| crystal | system | method | remark | log10(kf/s⁻¹) at 200 °C | log10(kf/s⁻¹) at 300 °C | log10(kf/s⁻¹) at 400 °C | log10 of the reverse rate constant in s⁻¹ at 300 °C, per site at unit coverages |
|---|---|---|---|---|---|---|---|
| dissociation of adsorbed CH3C(CH)C(CH2)CH3 into adsorbed CH3C(C)C(CH2)CH3 and H on Ru(0001) | - | harmonic transition-state theory on r2SCAN+rVV10//rev-vdW-DF2 | the same calculation in rev-vdW-DF2 missed its lab check on barriers | 11.4 | 11.8 | 12.0 | 7.8 |
| dissociation of Al(acac)* into Al* and acac* on Mo(321) | acac: acetylacetonate | harmonic transition-state theory on r2SCAN+rVV10//rev-vdW-DF2 | the same calculation in rev-vdW-DF2 missed its lab check on barriers; the saddle has no imaginary mode on a rigid slab; DFT didn't follow the whole path | 3.1 | 4.7 | 5.9 | 3.4 |